First-principles data

Q: What does hybrid DFT (HSE06) give for a C atom (bonded to 4 Si at 1.88 to 1.92 Å; 4.8 Å from the defect's centre; 1.0 Å into the 4H-SiC from the interface) at interstitial H (charge +1; 1.3 Å into the amorphous SiO2 from the interface) in a stack of SiO2 on 4H-SiC(1-100) (remark: one small model of the interface)?
A: The q<sub>IAO</sub>(C) in the ground state is -1.11 e.